Calculated properties

| formula | space group | case | method | WF [eV] |
|---|---|---|---|---|
| NbVGeC | P-3m1 | (10-10) facet | DFT-r2SCAN | 4.0 |
| Sc3Si5 | P-62m | (10-10) surface | DFT-r2SCAN | 4.4 |